Computed values

crystal, symmetry, case, theory, remark, result
gaseous Zn(NiPr2)⁻, -, "singlet, anion of: (diisopropylamido)zinc", ωB97X-D3(BJ), -, zinc–nitrogen distance 2.118 Å
Al(C2H5)2I adsorbed on Al-terminated Al3Ta(110), -, -, detailed balance with unit sticking on r2SCAN+rVV10//rev-vdW-DF2, "the same calculation in rev-vdW-DF2 missed its lab check on binding energies; some starts fell apart, so it may be short-lived", log10 k_des(200 °C) in s⁻¹ -1.6; log10 k_des(300 °C) in s⁻¹ 1.8; log10 k_des(400 °C) in s⁻¹ 4.2
clean TiN (100) facet, -, "reaction Hf(NEtMe)4 → C12H31HfN4* + H* (by C-H scission, on the surface's metal atoms; Hf(NEtMe)4 = tetrakis(ethylmethylamido)hafnium), A = 1.16 nm², P = 10 Pa", transition-state theory on r2SCAN+rVV10, this method missed its lab check on sticking probabilities; crowded by its periodic images, "Arrhenius parameter E_a for the rate constant from the adsorbed state at 250 °C 1.01 eV; log10 A (s⁻¹), reaction from the adsorbed state, 250 °C 13.0; log10(k/s⁻¹) from the adsorbed state at 250 °C 3.3; base-10 logarithm of the reverse rate coefficient in s⁻¹ at 250 °C 7.0; log10 of the reaction probability at 250 °C 0.0"
substitutional Cl on the Te site in freestanding GaTe monolayer, -, -, rev-vdW-DF2, such values missed their lab check, transition level ε(+1/0) measured from the VBM 1.08 eV; transition level ε(+1/0) measured down from the CBM 0.37 eV; charge-state transition energy E(+1/0) on the absolute vacuum scale -4.42 eV; transition level ε(0/−1) measured from the VBM 1.23 eV; transition level ε(0/−1) measured down from the CBM 0.22 eV; charge-state transition energy E(0/-1) on the absolute vacuum scale -4.26 eV
amorphous indium gallium zinc oxide with an atomic ratio of In:Ga:Zn = 1:3:2, -, "O atom (bonded to 1 In, 2 Ga and 1 Zn at 1.91 to 2.33 Å), defect-free, melt-quenched sample 1", HSE06 on r2SCAN geometries, "such values missed their lab check; a learned potential made the glass; the sign means little, as η is near 1", ¹⁷O C_Q 2.07 MHz
Co_i in a-SiCN:H ([H] = 39 at.%), -, "charge state -1, averaged over the lowest-energy site in each cell", r2SCAN, this method missed its lab check; the glass is a bond-switching model, d_NN of Co 1.60 Å
stepped Ir(211) with one Ir atom at a depth of 4.6 Å replaced by Ti, -, -, BEEF-vdW on rescaled rev-vdW-DF2 geometries, the same calculation in rev-vdW-DF2 missed its lab check on pure metals, substitution energy of Ti for Ir relative to bulk Ti and bulk Ir -2.43 eV
isolated W adatom on W(110) with 0.25 ML of Ta substituted into the surface layer, -, -, r2SCAN+rVV10, the added element's arrangement is assumed, "nearest W neighbor distance in the transition-state geometry of the most favorable hop 2.36 Å; transition-state height above the clean surface's topmost atom, for the lowest-barrier hop 1.82 Å; Bader charge at the saddle point for the most favorable hop -0.26 e; unsigned Hirshfeld spin moment of the adatom in the transition state for the easiest hop 0.00 Bohr magnetons"
gas-phase reaction cyclo[CH2CH2CH2CH2CHCH] → cyclo[CH2CH2CHCH2CHCH] + H, -, -, r2SCAN+rVV10//PBE0-D3(BJ), not checked against measurements, reaction enthalpy Δ_rH at T = 298 K 387.0 kJ mol⁻¹
zircon-type hafnium silicate, -, "N_{O}–v_{O} complex, charge 0, spin 1/2, about Cs symmetry, nucleus: O with 1 Si at 1.64 Å and 2 Hf at 2.11 to 2.24 Å, 1.64 Å from the atom with the most spin, mean of 2 alike", r2SCAN on HSE06 geometries, this charge is never the stable one; in a test radical the isotropic part was over 25% off the all-electron value, ¹⁷O Fermi contact term -27.4 MHz; A_dip(¹⁷O) (A∥ = A_iso + 2A_dip) -7.15 MHz
non-crystalline InGaZnO₄, -, "O atom (bonded to 2 In, 1 Ga and 1 Zn at 2.04 to 2.25 Å), defect-free, melt-quenched sample 7", r2SCAN with semicore states, such values missed their lab check; a learned potential made the glass, ¹⁷O C_Q -2.42 MHz
pyridine adsorbed on amorphous Si3N4 with 4.3 NH2 and 4.3 NH per nm², -, "not dissociated, surface concentration 0.86E14 cm-2", CCSD(T)-corrected RPA+rSE//r2SCAN+rVV10, "not checked against measurements; one small patch, and a learned potential made the glass; the surface is metastable, as it has a lower form", adsorption energy (negative if bound) -0.64 eV
CHC adsorbed on the Si-terminated CoSi₂(111) surface, -, -, rev-vdW-DF2, this method missed its lab check, E_form using CH₄ gas and H₂ gas as references 3.26 eV
methylated silica glass (SiCOH) with three Si atoms per methyl group (simulation cell Si₃₀C₁₀O₅₅H₃₀), -, "reaction Si-O + NH3 → Si-NH2 + H-O of one molecule with one Si-O bond, in the product state after cleavage of one typical Si–O bond (length 1.6 Å, Si–O–Si angle 153°, Si center bound to 4 O, departing O to 2 Si)", r2SCAN+rVV10, the glass is a bond-switching model, Si–O distance for the scissile bond (attacked to departing atom) 3.18 Å; Si–N distance (attacked atom to the molecule's N) 1.71 Å; distance between the N of the molecule and the transferred H 1.60 Å; internuclear distance r from the migrating H to the leaving-group O 1.02 Å
Cu, Fm-3m, -, RPBE on rescaled r2SCAN geometries, not checked against measurements, bulk Sharvin conductance per unit area in the [12̄1] direction at 300 K 1.07 ×10¹⁵ S/m²
wurtzite AlN with Ca on 8.33% of the cation sites and Ti on 8.33% of the cation sites, -, "(0001) film at +1% biaxial strain, one quasi-random Al40Ca4Ti4N48 cell, single domain", LDA, not checked against measurements, "piezoelectric tensor component e33 2.13 C/m²; piezoelectric tensor component e31 -0.58 C/m²; piezoelectric tensor component e15 -0.29 C/m²; effective piezoelectric stress coefficient e31,f of a clamped film -1.59 C/m²"
the aqueous cleavage of the B-O bond of [B(OH)2F-OSiH3]⁻ (a cluster model of borosilicate glass) by H3PO4, -, "3 further explicit waters, etchant at 1 mol/L, dissociative path", ωB97M-V/C-PCM//B3LYP-D4, this method missed its lab check, "Gibbs free energy of the reactant complex relative to the separated reactants at 25 °C -9.3 kJ mol⁻¹; Gibbs energy of the first transition state relative to the separated reactants (B-O breaks and H transfer, 25 °C) 25.7 kJ/mol; Gibbs energy of the reaction intermediate referenced to the infinitely separated reactants (after bond scission, with no group in its place, 25 °C) -11.1 kJ mol⁻¹; G_rel(TS2) at 25 °C (B–O bond making, isolated reactants = 0) 13.3 kJ mol⁻¹; relative Gibbs energy of the post-reaction complex (25 °C, separated reactants as zero) -12.5 kJ mol⁻¹"
ordered Hf₀.₅Zr₀.₅O₂, Pc, "Mn_{Hf} defect, atomically ordered alloy, global-minimum geometry for each charge state q", r2SCAN, not checked against measurements, "transition level ε(−1/−2) measured from the VBM 2.35 eV; pressure coefficient of the (-1/-2) transition level relative to the valence band maximum 39 meV/GPa; pressure dependence of the (-1/-2) level depth below E_C, d(E_C − E_T)/dP -25 meV/GPa"
clean Al(100) surface after uptake of 9.4 H atoms/nm², -, "reaction 1/2 H2(g) → H(surface), 1.27 nm² supercell", r2SCAN+rVV10, this method missed its lab check, ΔE_r averaged over coverage from 0 to this value -0.05 eV; average reaction energy from 6.3 per nm² to this coverage -0.08 eV
the (11-22)[1-100] symmetric tilt grain boundary in hcp Zr, -, -, RPBE, the same calculation in r2SCAN missed its lab check; a lower structure may exist; the boundary is a wide layer; sensitive to the k-points, grain boundary energy 0.237 J m⁻²
α-cristobalite SiO2(101) with 4.9 single silanols per nm², -, "reaction O-H* + Ru(EtCp)2 → O-Ru(EtCp)* + EtCpH (Ru(EtCp)2 = bis(ethylcyclopentadienyl)ruthenium) at a full inhibitor layer of (dimethylamino)trimethylsilane (bound by SiMe3(NMe2) + H* → SiC3H9* + C2H7N; 2.5 per nm²), 1.63 nm² cell", ωB97M-V//r2SCAN+rVV10, not checked against measurements; a higher saddle may lie on the way, apparent barrier (transition state vs. separated reactants) 3.13 eV; surface reaction barrier starting from the adsorbed state 3.85 eV
the reaction cyclo[C(C)CHCHC(CC)CHCH]* → cyclo[C(C)CCHC(CC)CHCH]* + H* on Ru(0001), -, -, RPBE//rev-vdW-DF2, not checked against measurements, "reaction energy E_rxn, non-interacting separate adsorbates 0.49 eV"
amorphous indium gallium zinc oxide with an atomic ratio of In:Ga:Zn = 4:2:3, -, "Zn atom (neighbours O at 1.94, 1.94 and 2.01 Å; H at 1.70 Å; nearest metal In at 2.97 Å; 1.7 Å from the defect) at interstitial H (charge -1; as H on metal; nearest metals Zn at 1.7 Å, Zn at 1.8 Å, In at 2.4 Å, In at 3.2 Å and Ga at 3.2 Å)", HSE06 ΔSCF on r2SCAN geometries, "not checked against measurements; a learned potential made the glass; usually not the lowest form at this charge; includes a lasting rearrangement of the glass; without the cell's charged background, about 0.2 eV higher per unit of positive charge", Zn 2p core-level binding energy shift relative to the Zn average in the defect-free film 0.18 eV
4H-SiC, P63mc, "Al on C's site, in its lowest form at each charge", HSE06, the same atoms are lower as another defect; the spin is unsure; not checked against measurements, "Fermi level above E_V at which the stable charge state changes between +1 and 0, for a hydrostatic volume change of -1.5% 1.469 eV; Fermi level above E_V at which the stable charge state changes between +1 and 0, for a hydrostatic volume change of +1.5% 1.404 eV; ε(+1/0) − E_VBM at -2% biaxial (001) strain 1.536 eV; ε(+1/0) − E_VBM at +2% biaxial (001) strain 1.186 eV; Fermi level above E_V at which the stable charge state changes between +1 and 0, for the lowest-energy defect orientation at +1% strain under uniaxial stress along [100] 1.317 eV"
zinc-blende Ge₀.₅Si₀.₅, F4̄3m, Cd_{Ge} defect, HSE06, a charge may not be stable, "spectral width of the emission at T = 300 K (e⁻ capture, initial q = 0) 0.21 eV"
WN, Pm-3m, "F trapped at a vacancy of W, F next to 3 W, host N displaced off the lattice sites, including the vacancy's formation, F taken from HF with release of H2, removed W referred to the pure element", PBEsol on rescaled r2SCAN geometries, not checked against measurements, E_sol (no ZPE) 3.14 eV; solution energy including r2SCAN zero-point energy 3.09 eV
CO on HfN(100) with mixed Hf/N termination, -, supercell area of 1.03 nm², rev-vdW-DF2, not checked against measurements, "average chemisorption or physisorption energy per adsorbate at 11.7 per nm², negative if bound -0.95 eV; average chemisorption or physisorption energy per adsorbate at 13.6 per nm², negative if bound -0.80 eV; average chemisorption or physisorption energy per adsorbate at 14.6 per nm², negative if bound -0.73 eV"
the aqueous cleavage of the Si-N bond of Si(NHSiH3)2F-NHSiH3 (a cluster model of silicon nitride) by HF with H3PO4, -, "3 further explicit waters, etchant at 1 mol/L, its parts already together, associative path", LC-ωPBE-D3(BJ)/SMD//B3LYP-D4, this method missed its lab check; ωB97M-V's Si-N barriers are far below those from measured etch rates, "ΔG‡(25 °C, largest rise from reactants or any earlier minimum, incl. off-path) 78.6 kJ mol⁻¹; log10 k (Eyring, per bond, k in s⁻¹, 25 °C, 1 M preassociated etchant) -1.0"
Ti(CH3)Cp adsorbed on Si-terminated C49-TiSi2(021) (axes a < c < b), -, -, rev-vdW-DF2, -, "d_min(Ti–Si), adsorbate Ti to surface Si 2.55 Å; shortest bond from adsorbate Ti to surface Ti 2.84 Å; d_min(C–Si), adsorbate C to surface Si 1.94 Å; maximum Ti-C bond length within the adsorbate 2.61 Å; r_max(C–C), adsorbate-internal bonds 1.43 Å"
amorphous HfO₂ with 6.7 OH/nm², -, "reaction O-H* + Hf(OtBu)4 → O-Hf(OtBu)3* + tBuOH (Hf(OtBu)4 = tetrakis(tert-butoxo)hafnium) at a full inhibitor layer of acetylacetone (enol) (bound by Hacac + OH* → C5H7O2* + H2O; 3.3 per nm²), less one molecule per cell,, A = 1.19 nm², P = 10 Pa", transition-state theory on HSE06-D3(BJ)//r2SCAN+rVV10, "not checked against measurements; a surface atom is drawn up, over an unknown barrier; an unconfirmed saddle; crowded by its periodic images; one patch of a glass that a learned potential made; with estimated vibrations", "log10 of the net turnover frequency in s⁻¹ at 150 °C, neglecting competing reactions -20.8; log10 of the net turnover frequency in s⁻¹ at 250 °C, neglecting competing reactions -18.4; log10 of the net turnover frequency in s⁻¹ at 350 °C, neglecting competing reactions -16.8"
AlCl₃ on the 0.5 ML threefold-O (2×1) precovered Mo(110) surface, -, "coverage 0.89 per nm², reacted: split into AlCl2 (on O) and Cl (on Mo), 1 Al-Cl bond opened", rev-vdW-DF2, "not checked against measurements; counts from the monomer, though the vapour can be largely dimers; other products may be lower", "reaction energy for chemisorption from the gas, with reaction at the surface (negative = exothermic) -2.60 eV"
corundum-type gallium oxide, -, spherical average, HSE06 (partly with r2SCAN force constants) + Boltzmann transport (3- and 4-phonon scattering), not checked against measurements, isotopically pure lattice thermal conductivity at 300 K 14.8 W/(m K)